ωB97X-D3(BJ) run on the gas-phase ligand exchange Rh(hfac)(CO)2 + Zn(C2H5)2 → Rh(C2H5)(CO)2 + Zn(C2H5)(hfac), hfac: hexafluoroacetylacetonate finished: d(Rh-O) for the reacting bond of reactant 1 = 2.05 angstrom, Mayer bond index for the Rh-O bond that reacts in the first reactant = 0.74, first reactant's Hirshfeld charge on rhodium = 0.25 e, reacting Zn-C bond distance in reactant 2 = 1.96 angstrom, Zn-C Mayer BO (reacting bond, reactant 2) = 0.97, Hirshfeld charge of the zinc atom in the second reactant = 0.48 e